Calculated properties

Compound	System	Method	Carbon-13 contact hyperfine coupling [MHz]	b(¹³C) (where A∥ = a + 2b) [MHz]	Voronoi atomic spin population ρ [electrons]
4H-SiC	Al–vacancy defect pair (AlSi–VC), 4H polytype, charge -2, spin 1/2, on the hexagonal site of Si and the quasi-cubic site of C, about Cs symmetry, nucleus: C with 4 Si at 1.85 to 1.91 Å, 3.73 Å from the atom with the most spin, mean of 2 alike	PBEsol on HSE06 geometries	2.09	1.13	0.010